Calculated properties

With r2SCAN meta-GGA, we obtain for Zn2RhO4 (Imma) (remark: the crystal is unstable) a ΔE for loss of Zn as a solid of 3.09 eV per Zn atom.